DFT results

regular Si-Si bond with 2 added F atoms near the SiO₂/Si₀.₅Ge₀.₅(001) interface, Si₀.₅Ge₀.₅ strained to Si, 1.6 Å into the Si0.5Ge0.5 from interface 1 by HSE06 (remark: one site in one model; shallow levels aren't counted; its depth differs with its charge) -> thermodynamically stable charge state for all Fermi levels in the Si₀.₅Ge₀.₅ gap 0.00 e